Simulation summary

Ti3CuAl2 (space group P2/m), Co substituting for Cu, 1 in 4 by r2SCAN meta-GGA => cell parameter a 4.832 Å, b lattice parameter 5.513 Å, c 6.861 Å, mean dopant–neighbour distance over the 12 closest atoms 2.737 Å, relative change in mean atomic volume -0.814 %
platinum(II) sulfide (space group P42/m, #84), substitutional Zn impurity at the Pt site (site 3 of 3), 1 out of 16 by r2SCAN meta-GGA => cell parameter a 6.450 Å, c 6.653 Å, mean dopant–neighbour distance over the 4 closest atoms 2.449 Å, relative change in mean atomic volume 0.561 %